DFT results

Crystal	Space group	Method	Average nearest-neighbor distance at the 5-coordinate Y site [Å]
InYTe₃	Cc, #9	GGA-PBE	3.116